When Mo5Al intermetallic (space group Cmmm, orthorhombic) is calculated with DFT-PBEsol, the electrical resistivity at 300 K is 29.0 μΩ cm.

When HfTaTiSi6 (hafnium tantalum titanium silicide) (space group P2, monoclinic) is calculated with DFT-r2SCAN, the electrical resistivity at 300 K is 13.3 μΩ cm.

When Y4CNO2 (space group I4/mmm, tetragonal) (in the Sc4CNO2 lattice) is calculated with DFT-r2SCAN, the electrical resistivity at 300 K is 12.2 μΩ cm.

We ran DFT-PBEsol on Y2In2Se (yttrium indium selenide) (space group R-3m, rhombohedral) and found that its electrical resistivity at 300 K is 34.9 μΩ cm.

When SrCuSi3 (space group I4mm) is calculated with DFT-r2SCAN, the electrical resistivity at 300 K is 15.0 μΩ cm.

When ordered Ta0.5Nb0.5Mo (space group P4/mmm, tetragonal) is calculated with DFT-PBEsol, the electrical resistivity at 300 K is 4.4 μΩ cm.

When V2TaCN2 (space group Cm, monoclinic) is calculated with DFT-r2SCAN, the electrical resistivity at 300 K is 46.5 μΩ cm.

We ran DFT-r2SCAN on PdTeSe (space group P3m1, trigonal) and found that its electrical resistivity at 300 K is 26.4 μΩ cm.

We ran DFT-PBEsol on MgTiPtZn intermetallic (space group F-43m, cubic) and found that its electrical resistivity at 300 K is 59.8 μΩ cm.

We ran DFT-r2SCAN on CaLuZn intermetallic (space group I4mm, tetragonal) and found that its electrical resistivity at 300 K is 33.8 μΩ cm.

We ran DFT-PBEsol on HfNi6Al (space group P4/mmm) and found that its electrical resistivity at 300 K is 18.7 μΩ cm.

We ran DFT-PBEsol on LaCuO3 (lanthanum copper oxide) (space group R-3c, rhombohedral) and found that its electrical resistivity at 300 K is 25.9 μΩ cm.

We ran DFT-PBEsol on Ta2NbRe intermetallic (space group Fm-3m, cubic) and found that its electrical resistivity at 300 K is 6.9 μΩ cm.

When CaHfNbIr2 intermetallic (space group I-4m2, tetragonal) is calculated with DFT-r2SCAN, the electrical resistivity at 300 K is 24.9 μΩ cm.

When MgTaIr2 intermetallic (space group I4/mmm, tetragonal) is calculated with DFT-r2SCAN, the electrical resistivity at 300 K is 14.3 μΩ cm.

We ran DFT-r2SCAN on HfNbIr4Zn2 intermetallic (space group P4/mmm, tetragonal) and found that its electrical resistivity at 300 K is 8.9 μΩ cm.

We ran DFT-PBEsol on SrPd4In intermetallic (space group F-43m, cubic) and found that its electrical resistivity at 300 K is 30.0 μΩ cm.

When LuZrGe (lutetium zirconium germanide) (space group P4/nmm, tetragonal) is calculated with DFT-PBEsol, the electrical resistivity at 300 K is 45.8 μΩ cm.

We ran DFT-PBEsol on V6N2O (space group P-31m, trigonal) and found that its electrical resistivity at 300 K is 20.2 μΩ cm.

When HfAuCuIn intermetallic (space group F-43m, cubic) (in the HfPdCuIn lattice) is calculated with DFT-PBEsol, the electrical resistivity at 300 K is 18.6 μΩ cm.

We ran DFT-PBEsol on SrHfAu2Ga2 intermetallic (space group P-6m2, hexagonal) and found that its electrical resistivity at 300 K is 21.3 μΩ cm.

When V2Re intermetallic (space group P-3m1, trigonal) is calculated with DFT-r2SCAN, the electrical resistivity at 300 K is 6.2 μΩ cm.

We ran DFT-PBEsol on 9R copper and found that its electrical resistivity at 300 K is 1.9 μΩ cm. In experiments on Cu (fcc, Fm-3m), the resistivity is 1.7 μΩ cm (bulk).

When NbTi2C2Si (space group P63mc, hexagonal) is calculated with DFT-r2SCAN, the electrical resistivity at 300 K is 18.1 μΩ cm.